{"compound": "Mg2HfTi3O10", "space_group": "Cm", "method": "r²SCAN", "formation energy referenced to the Cmcm phases of MgTi2O5 and MgHf2O5 [meV/atom]": 11.86}